First-principles data

At the r2SCAN ΔSCF on r2SCAN+rVV10 geometries level, a surface Si atom (bonded to 4 N, and to N of the adsorbate; 1.5 Å below the adsorbate-free surface's top heavy atom) beside intact adsorbed pyridine on amorphous Si$_3$N$_4$ terminated with 4.3 F and 4.3 NH per nm² (coverage 0.86 per nm²) (remark: its lab check passed, but had no case like this; one small patch, and a learned potential made the glass; the surface is metastable, as it has a lower form) shows a core-level Si 2p3/2 binding energy (from the vacuum level of the adsorbate-free surface, calibrated to one measured line) of 107.13 eV, a core-level Si 2p3/2 binding-energy shift (relative to the substrate's own line) of 0.11 eV, an initial-state part of the Si 2p3/2 shift (relative to the substrate's own line) of 0.14 eV and a final-state (screening) part of the Si 2p3/2 shift (relative to the substrate's own line) of -0.03 eV.